DFT results

Q: What does r2SCAN give for orthorhombic lutetium molybdate (remark: with most of the surface rearranged)?
A: The weighted surface energy of the Wulff shape is 0.51 J/m^2, the largest {hkl} Wulff area fraction is 41 %, the equilibrium crystal shape (ECS) flatness is 1.3, the elongation of the equilibrium crystal shape is 1.1 and the formation energy at a particle size of 5 nm is -2.614 eV atom⁻¹.

Task: estimate the a hydrogen-like model (on r²SCAN's band mass) result for indium substituting for cadmium (In_Cd) in Ga5Cd10Cu4LiS20 (P2, No. 3) (remark: a hydrogen-like estimate).
Answer: donor transition level of the dopant below the conduction-band minimum 0.03 eV and deepest defect level measured from the nearest band edge 0.03 eV

Q: What does r²SCAN+rVV10 give for Zn11SiTe8Se4 (P1, No. 1)?
A: The cell volume per atom is 26.3 Å^3/atom.

Q: What does derived from HSE06, and from the study of self-trapping (r²SCAN, with the carrier's self-interaction removed), with any spin-orbit correction give for Hf2As4O13 (P2_1, No. 4)?
A: The calculated band gap (including any spin-orbit correction) minus the self-trapped electron level depth is 1.56 eV.

Q: What does r²SCAN+U give for TiNi2LiSi2O8 (Pc, No. 7)?
A: The calculated band-gap energy is 2.10 eV.

Q: What does HSE06 give for Nb3Mo18Tc4S47 (P31m)?
A: The calculated band-gap energy is 0.84 eV.

Task: estimate the r2SCAN result for Sc3O2Se2 (R-3m, No. 166).
Answer: ΔHf -2.81 eV atom⁻¹

Task: estimate the r2SCAN result for the (170) Zn5Ba4As4O3 surface (C222_1, No. 20) (remark: on (170), C next to Ba, H to O).
Answer: energy of dissociatively adsorbed CH4 with adjacent fragments, using the r²SCAN functional -0.02 eV

Q: What does r2SCAN give for PtSi (platinum monosilicide) (P6_3/mmc, No. 194)?
A: The density ρ is 11.71 g/cm³, the energy relative to competing phases is 97 meV per atom, the cohesion energy is 5.77 eV atom⁻¹ and the electronic density of states at the Fermi level N(EF) is 0.31 per eV per atom.
Experimentally, PtSi (orthorhombic, Pnma) has a density of 12.4 g/cm³ (298 K).

Task: estimate the r²SCAN+rVV10 result for RuBe6Hg32SbSe40 (P2, No. 3).
Answer: maximum local magnetic moment 1.40 μ_B, Js 0.00 T and magnitude of the spin polarization at the Fermi level 0.00 %

Q: What does HSE06 (on a learned potential's structures, which DFT didn't relax again where its forces were small, with any size correction from that potential's own relaxations, and in HSE06's lattice) give for Ti3HfSr4O12 (P4/mnc, No. 128) (ion: O, by: vacancy, directions: 3)?
A: The Em(V_O) for 3D percolation (HSE06) is 0.46 eV.

Q: What does HSE06 give for Bi2C3N6 (R-3c, No. 167)?
A: The calculated band-gap energy is 2.87 eV.